Computed values

r²SCAN+rVV10 gives Dy2AsS [#59] a modulus of rigidity of 62 GPa and a tensile modulus of 153 GPa.

r²SCAN+rVV10 predicts that Ir3S8 [R-3] has a volumetric mass density of 7.62 g/cm³, a formation energy ΔE_cp relative to the most competing phases of -27 meV per atom and an atomization energy per atom of 4.77 eV per atom.